Calculated properties

| compound | system | functional | remark | shortest bond length Si-Ni [Å] | longest bond length Si-Ni [Å] | bond length Si-Si [Å] | bond length Si-O (to the adsorbate) [Å] |
|---|---|---|---|---|---|---|---|
| bare NiSi(010), in the setting Pnma, whose b is the shortest axis | surface Si atom (bonded to 4 Ni and Si, and to O of the adsorbate; 0.1 Å below the adsorbate-free surface's top heavy atom; one of 2 alike) beside intact adsorbed acetylacetone (enol), coverage 0.89 per nm² | r²SCAN+rVV10 | the thin slab distorts; the surface is metastable, as it has a lower form | 2.26 | 2.37 | 2.41 | 1.83 |